baddeleyite-type hafnium(IV) oxide, complex formed by Lu at the Hf position and Zr at the Hf position (LuHf–ZrHf), +1 charge state, S = 1, near-C1 symmetry | HSE06 hybrid DFT | net spin magnetization summed over all Hf sites -0.05 electrons | net spin magnetization summed over all Lu sites 0.01 electrons | net spin magnetization summed over all O sites 2.07 electrons | net spin magnetization summed over all Zr sites -0.02 electrons